First-principles data

Compound; System; Functional; Remark; Result
hydrogenated amorphous silicon, with 10% H (modelled as H12Si108); reaction Si-Si + H2S → Si-SH + H-Si of one molecule with one Si-Si bond, at one 2.29 Å bond picked as typical, with the attacked Si bonded to 1 H and 3 Si, and the leaving Si to 4 Si at angles of 103°, 113° and 123° to the bond, at the transition state; r2SCAN+rVV10; "a learned potential made the glass; the attacked bond doesn't fully break"; "partial charge of the attacked silicon from Bader analysis 0.56 e; Bader charge q(Si) of the leaving atom -0.22 e; net Bader charge on the reacting molecule's S -0.42 e; atoms-in-molecules (AIM) net charge of the transferred hydrogen -0.18 e"
amorphous Si₄₄O₆₆ (SiOₓ, x = 1.5); reaction Si-O + NH3 → Si-NH2 + H-O of one molecule with one Si-O bond, at one 1.64 Å bond picked for a low transition state, with the attacked Si bonded to 3 O and 1 Si, and the leaving O to 2 Si at an angle of 141° to the bond, with the molecule beside it, before it reacts; r2SCAN+rVV10; the glass is a bond-switching model; "partial charge of the attacked silicon from Bader analysis 2.84 e; Bader charge q(O) of the leaving atom -1.64 e; net Bader charge on the reacting molecule's N -1.34 e; atoms-in-molecules (AIM) net charge of the transferred hydrogen 0.46 e"
Si₃₂C₁₆O₄₈H₃₂ supercell representing OSG (SiCOH) with one CH₂ bridge per three oxygen bridges; reaction Si-C + CH3OH → Si-OCH3 + H-C of one molecule with one Si-C bond, bare network before the molecule enters, at one typical 1.86 Å bond between the target Si center with 2 O and 2 C ligands and a leaving C connected to 2 H and 2 Si at 108, 110 and 118 degrees to that bond; r2SCAN+rVV10; the glass is a bond-switching model; "partial charge of the attacked silicon from Bader analysis 3.04 e; Bader charge q(C) of the leaving atom -1.41 e"
amorphous Si4O5N2; reaction Si-N + H2 → Si-H + H-N of one molecule with one Si-N bond, at one 1.8 Å bond picked for a low transition state, with the attacked Si bonded to 3 N and 1 O, and the leaving N to 3 Si at angles of 88° and 129° to the bond, before the molecule comes; r2SCAN+rVV10; a learned potential made the glass; "partial charge of the attacked silicon from Bader analysis 3.09 e; Bader charge q(N) of the leaving atom -2.31 e"
densified amorphous SiO2; reaction Si-O + NH3 → Si-NH2 + H-O of one molecule with one Si-O bond, at one 1.61 Å bond picked as typical, with the attacked Si bonded to 4 O, and the leaving O to 2 Si at an angle of 148° to the bond, with the molecule beside it, before it reacts; r2SCAN+rVV10; the glass is a bond-switching model; "partial charge of the attacked silicon from Bader analysis 3.28 e; Bader charge q(O) of the leaving atom -1.64 e; net Bader charge on the reacting molecule's N -1.20 e; atoms-in-molecules (AIM) net charge of the transferred hydrogen 0.40 e"
porous organosilicate glass (SiCOH) with a CH3:Si ratio of 2:3 (Si₂₇C₁₈O₄₅H₅₄ model); reaction Si-O + CH3OH → Si-OCH3 + H-O of one molecule with one Si-O bond, one site picked for a low TS, d(Si–O) = 1.61 Å, CN(attacked Si) = 4 O, CN(leaving O) = 2 Si, θ(Si–O–Si) = 148°, pre-reactive complex; r2SCAN+rVV10; the glass is a bond-switching model; "partial charge of the attacked silicon from Bader analysis 3.27 e; Bader charge q(O) of the leaving atom -1.64 e; net Bader charge on the reacting molecule's O -1.16 e; atoms-in-molecules (AIM) net charge of the transferred hydrogen 0.60 e"
Hf₂Si₂O₅N₂ in the amorphous state; reaction Si-O + HBr → Si-Br + H-O of one molecule with one Si-O bond, one 1.64 Å bond in a 135° Si–O–Si bridge, selected for low TS energy, attacked Si center bearing 4 O, leaving O shared by 2 Si, evaluated prior to the molecule's arrival; r2SCAN+rVV10; a learned potential made the glass; "partial charge of the attacked silicon from Bader analysis 3.26 e; Bader charge q(O) of the leaving atom -1.64 e"
HfSiO₄ in the amorphous state; reaction Si-O + H2S → Si-SH + H-O of one molecule with one Si-O bond, at one 1.61 Å bond picked for a low transition state and for a low product, with the attacked Si bonded to 4 O, and the leaving O to 1 Si and 1 Hf at an angle of 137° to the bond, before the molecule comes; r2SCAN+rVV10; a learned potential made the glass; "partial charge of the attacked silicon from Bader analysis 3.24 e; Bader charge q(O) of the leaving atom -1.46 e"
Na₂Si₂O₅ in the amorphous state; reaction Si-O + HF → Si-F + H-O of one molecule with one Si-O bond, at one 1.58 Å bond picked for a low product, with the attacked Si bonded to 4 O, and the leaving O to 1 Si and 3 Na at angles of 98°, 104° and 114° to the bond, before the molecule comes; r2SCAN+rVV10; a learned potential made the glass; "partial charge of the attacked silicon from Bader analysis 3.18 e; Bader charge q(O) of the leaving atom -1.61 e"
fluorosilicate glass (SiOF) with 7% F (modelled as Si36F8O68); reaction Si-O + HBr → Si-Br + H-O of one molecule with one Si-O bond, at one 1.59 Å bond picked as typical, with the attacked Si bonded to 1 F and 3 O, and the leaving O to 2 Si at an angle of 153° to the bond, at the transition state; r2SCAN+rVV10; "the glass is a bond-switching model; the attacked bond doesn't fully break"; "partial charge of the attacked silicon from Bader analysis 3.17 e; Bader charge q(O) of the leaving atom -1.53 e; net Bader charge on the reacting molecule's Br -0.66 e; atoms-in-molecules (AIM) net charge of the transferred hydrogen 0.68 e"
organosilicate glass (SiCOH) with one methyl group to three Si (modelled as Si30C10O55H30); reaction Si-CH3 + HBr → Si-Br + CH4 of one molecule with one Si-CH3 bond, at one 1.84 Å bond picked for a low transition state, with the attacked Si bonded to 3 O and 1 C, and the leaving C to 3 H and 1 Si at angles of 111°, 111° and 111° to the bond, in the product; r2SCAN+rVV10; the glass is a bond-switching model; "partial charge of the attacked silicon from Bader analysis 3.16 e; net Bader charge on the reacting molecule's Br -0.71 e"